1. M-phase (P21/c) HfO2 (010) film with 8 layers of metal ions and vacuum on both sides, unpassivated: one-shot HSE06 on r2SCAN+rVV10 orbitals and geometries (remark: not checked against measurements; the k-mesh can miss a band edge) mean ionization potential (IP) of the top and bottom surfaces 9.04 eV, average electron affinity (EA) of the top and bottom surfaces 3.49 eV, theoretical band gap (counting any surface states) 5.55 eV
2. M-phase (P21/c) ZrO2 (-101) film with 8 layers of metal ions and vacuum on both sides, 2-by-1 cell, both faces clean: r2SCAN+rVV10 (remark: the same calculation in HSE06 missed its lab check; the k-mesh can miss a band edge) ionization energy from the bulk VBM averaged over both surfaces 6.68 eV
3. a free-standing (-111) film of 8 cation layers cut from monoclinic (P21/c) Hf0.5Zr0.5O2, Hf and Zr in alternate planes, in-plane lattice relaxed, with areas as cut, bare: one-shot HSE06 on r2SCAN+rVV10 orbitals and geometries (remark: not checked against measurements; the k-mesh can miss a band edge) higher of the two faces' vacuum levels minus the valence band edge energy 7.64 eV, ionisation potential referenced to the lower of the two faces' vacuum levels 7.59 eV, electron affinity Eea of the termination with the higher vacuum energy 2.55 eV, EA (lower-vacuum-level face) 2.50 eV, theoretical band gap (counting any surface states) 5.09 eV